anatase-type TiO2–SiO2 superlattice with (001) stacking, 1 and 1 cation planes in turn, stress-free, space group I-4m2, the ideal anatase cell's axes a ≤ b by GGA-PBEsol (remark: the same calculation in r2SCAN+rVV10 missed its lab check) -> fraction of the a-axis ionic permittivity due to the soft mode 0.48, proportion of the ionic dielectric response along b arising from the soft phonon 0.48
LaAlO3 perovskite, (110) film at +2% biaxial strain, space group C2/c, pseudocubic axes a ≤ b by r²SCAN+rVV10 (remark: this method missed its lab check; r2SCAN+rVV10 missed a lab check of how strain shifts anatase's soft mode) -> fraction of the a-axis ionic permittivity due to the soft mode 0.11
a (001) superlattice of anatase TiO2 and GeO2, 1 and 1 cation planes in turn, stress-free, space group I-4m2, the ideal anatase cell's axes a ≤ b by r²SCAN+rVV10 (remark: this method missed its lab check) -> fraction of the a-axis ionic permittivity due to the soft mode 0.52, proportion of the ionic dielectric response along b arising from the soft phonon 0.52